Computed values

formula & symmetry & case & theory & result & lab value \\
\hline
AlN & F-43m & - & PET-OMat-S (machine-learned potential) & polycrystalline longitudinal sound velocity 10.58 km s⁻¹; aggregate shear-wave velocity VS 6.264 km s⁻¹; θD from elastic constants 938.6 K & AlN (P63mc): longitudinal speed of sound = 11.27 km/s, Debye temperature = 950 K; AlN (wurtzite, P63mc): transverse speed of sound = 6333 m/s, or 6.333 km/s \\
beta-Si3N4 & - & C_N center (site 1 of 2), 1 in every 16 substituted & HSE06@PBE & calculated largest eigenvalue gap in the neighborhood of the Fermi level 3.217 eV; calculated highest occupied to lowest unoccupied eigenvalue gap 1.894 eV; M_tot per cell 1 μB; largest atomic spin magnetic moment 0.224 μB & undoped Si3N4 (amorphous): band gap = 5.0 eV (stoichiometric) \\
WO2 & P21/c & - & optB88-vdW & calculated E_gap 0.0 eV & - \\
La2YLuO6 & P3m1 & - & GGA-PBE & enthalpy of formation -3.5 eV per atom & - \\
ZrSnS4 & P2/m & 2D sheet, 1-layer-thick film & r²SCAN+D3(BJ) & electron affinity χ 6.2 eV & - \\
LiGd3Ag4 & Im-3m & - & PET-OMat-S (machine-learned potential) & VRH shear modulus G 16.44 GPa; Hill Young's modulus EH 44.58 GPa; maximum phonon frequency at Γ (simulation cell) 193.6 cm^-1; Poisson's ratio νH in the Hill approximation 0.356; polycrystalline longitudinal sound velocity 3.046 km s⁻¹; aggregate shear-wave velocity VS 1.441 km s⁻¹ & - \\
InGa2AlO6 & Cm & neutral V_Ga center (6-fold site), calculated in a cell of 30 atoms & PW91 & calculated largest eigenvalue gap in the neighborhood of the Fermi level 1.571 eV; calculated highest occupied to lowest unoccupied eigenvalue gap 0.040 eV & - \\
Ta & - & film, in (111) orientation,, ca. 10 Å thick & GGA-PBE & length of lattice vector a 4.695 Å; mean nearest-neighbour (NN) spacing 2.734 Å; geometric thickness (center to center of the outermost atoms) 8.024 Å & - \\